When cyclo[C(CH3)(SiH3)CHCHCHCH] on ZrSi2(021), Si-terminated, axes c < a < b is calculated with detailed balance with unit sticking on optB88-vdW//rev-vdW-DF2 (remark: the same calculation in rev-vdW-DF2 missed its lab check on binding energies), the common logarithm of the desorption rate coefficient k_des in s⁻¹ at 200 °C is 6.9, the common logarithm of the desorption rate coefficient k_des in s⁻¹ at 300 °C is 9.1 and the common logarithm of the desorption rate coefficient k_des in s⁻¹ at 400 °C is 10.6. When C6H6* on Rh(100) is calculated with detailed balance with unit sticking on optB88-vdW//rev-vdW-DF2 (remark: the same calculation in rev-vdW-DF2 missed its lab check on binding energies), the common logarithm of the desorption rate coefficient k_des in s⁻¹ at 200 °C is -12.3, the common logarithm of the desorption rate coefficient k_des in s⁻¹ at 300 °C is -7.2 and the common logarithm of the desorption rate coefficient k_des in s⁻¹ at 400 °C is -3.7. We ran detailed balance with unit sticking on optB88-vdW//rev-vdW-DF2 on AlH2(iPr-amd) adsorbed on Al/Cu-terminated η2-CuAl(001) (axes b < c < a) (iPr-amd: N,N'-diisopropylacetamidinate) (remark: the same calculation in rev-vdW-DF2 missed its lab check on binding energies) and found that its common logarithm of the desorption rate coefficient k_des in s⁻¹ at 200 °C is -3.2, its common logarithm of the desorption rate coefficient k_des in s⁻¹ at 300 °C is 0.8 and its common logarithm of the desorption rate coefficient k_des in s⁻¹ at 400 °C is 3.5. When Al(Me-amd)Cl2 adsorbed on Al-terminated Ni2Al3(10-11) (Me-amd: N,N'-dimethylacetamidinate) is calculated with detailed balance with unit sticking on r²SCAN+rVV10//rev-vdW-DF2 (remark: the same calculation in rev-vdW-DF2 missed its lab check on binding energies), the common logarithm of the desorption rate coefficient k_des in s⁻¹ at 200 °C is -8.6, the common logarithm of the desorption rate coefficient k_des in s⁻¹ at 300 °C is -3.3 and the common logarithm of the desorption rate coefficient k_des in s⁻¹ at 400 °C is 0.3.